[r²SCAN+U] VMgAc2O6 (R-3): electron band mass = 8.10 m_e
[DFT (r2SCAN)] Pm3Nd5N8 (R-3m): NN Pm–N separation = 2.56 angstrom, NN Nd–N separation = 2.57 angstrom
[hybrid DFT (HSE06)] SrV2O10P2 (Fdd2): calculated bandgap energy = 3.23 eV
[DFT (r2SCAN)] Au4Sc3 (I4/mmm): D(EF) with spin-orbit interaction = 0.45 per eV per atom
[r²SCAN+rVV10] GeO2N (Pm): electron effective mass me* along the b direction = 0.36 m_e, electron effective mass me* along the a direction = 0.76 m_e
[r²SCAN+U+rVV10] Sn2MnCsCl8 (P-1): absolute value of the spin moment μS at the Mn site (SOC included) = 3.75 Bohr magnetons, net spin moment with SOC = 4.00 μB per formula unit
[DFT (r2SCAN)] Al8Ir2Si (C2/m): reflectance at 450 nm = 58 %, reflectance at 550 nm = 54 %, reflectance at 633 nm = 51 %, reflectance at 650 nm = 51 %
[DFT (r2SCAN)] Sc8CTe4Se3 (R-3m): real permittivity ε′ at 633 nm = 1.9, imaginary part of the dielectric function at 633 nm = 7.2
[DFT (r2SCAN)] ordered SrMg1.5Cd0.5 (R-3m): reflectance at 450 nm = 52 %, reflectance at 550 nm = 76 %, reflectance at 633 nm = 81 %, reflectance at 650 nm = 81 %
[r²SCAN+U] Mn2IrO6 (Pnnm): NN Mn–O separation = 1.93 angstrom, NN Ir–O separation = 1.96 angstrom
[DFT (r2SCAN)] Y2Zr3Rh2 (C2/m): electron occupation of the 4d subshell per yttrium atom = 2.0, occupied Y 4d band center relative to the Fermi level = -1.53 eV, electron occupation of the 4d subshell per zirconium atom = 3.0, occupied Zr 4d band center relative to the Fermi level = -1.94 eV, electron occupation of the 4d subshell per rhodium atom = 8.3, occupied Rh 4d band center relative to the Fermi level = -3.15 eV
[DFT (r2SCAN)] CoY2La (Cmcm): net magnetic moment μ = 0.00 μB/atom
[DFT (r2SCAN)] BiPt10La (Pmmm): unscreened plasma energy of the conduction electrons = 4.18 eV, smallest principal Drude plasma energy ħω_p = 3.66 eV, energy of the lowest plasmon mode = 21.87 eV, −ε′/ε″ (633 nm) = 0.25, solar-weighted absorptance of an optically thick sample = 34 %, daylight transmittance of a 10 nm film = 18 %
[DFT (r2SCAN)] SrCo2B2 (I4/mmm): ε2^inter(3 eV) = 9.4, ε2^inter(5 eV) = 5.3
[DFT (r2SCAN)] Cs2HgF4 (I4/mmm): electron band mass = 0.64 m_e
[DFT (r2SCAN)] TlBO2 (P41): effective hole mass parallel to the ab plane = 7.0 m_e, hole effective mass along c = 1.3 m_e
[r²SCAN+U] Mn2Nb3VO12 (Pc): μ_V = 0.17 Bohr magnetons
[DFT (r2SCAN)] RbCs2AsO4 (Imm2): r²SCAN energy gap without spin-orbit interaction = 3.79 eV
[DFT (r2SCAN)] TiNb4Mo3 (Pmmm): real permittivity ε′ at 633 nm = -4.0, imaginary part of the dielectric function at 633 nm = 25
[DFT (r2SCAN)] HgCu2SiSe2S2 (Fmm2): bulk modulus = 71 GPa
[DFT (r2SCAN)] U3ThTl2O12 (R-3m): main component Vzz of the EFG tensor at Tl = -4.22 ×10²¹ V/m², ηQ(Tl) = 0.00, main component Vzz of the EFG tensor at Th = -0.179 ×10²¹ V/m², ηQ(Th) = 0.00, Th quadrupolar coupling constant CQ (absolute value) = 13.5 MHz, highest Th NQR frequency = 4.04 MHz
[r²SCAN shifted to the HSE06 gap] CoPSe (P21/c): static index of refraction (electronic only) = 3.99, high-frequency dielectric constant ε∞ = 15.9, index of refraction n for 589 nm light = 5.11, zero-frequency electronic birefringence Δn(0) = 0.229, double refraction for 589 nm light = 0.493, direct absorption edge (α = 1 μm⁻¹) = 1.58 eV
[DFT (r2SCAN)] In3Rh2Ba2 (C2/m): density of states at the Fermi level = 0.42 per eV per atom
[DFT (r2SCAN)] GaInZnSe2S2 (P1): band center ε_4s − E_VBM of occupied Ga states = -7.21 eV, electron occupation of the 4p subshell per gallium atom = 1.7, electron occupation of the 4p subshell per selenium atom = 4.6, band center ε_4p − E_VBM of occupied Se states = -1.99 eV, electron occupation of the 3p subshell per sulfur atom = 4.8, band center ε_3p − E_VBM of occupied S states = -2.37 eV